DFT results

Crystal; Space group; Functional; Remark; Result
Al3AsGaNP2; Pm, No. 6; GGA-PBEsol; -; "highest zone-centre vibration of the computed cell 607.4 cm⁻¹; energy of mixing from GaAl3N3As and GaAl3P3As in the Pm structure 100.0 meV/atom"
AlRu3Ti2; P4/mmm, No. 123; PET-OMat-S (machine-learned potential); without LO-TO splitting; highest zone-center phonon 354 cm-1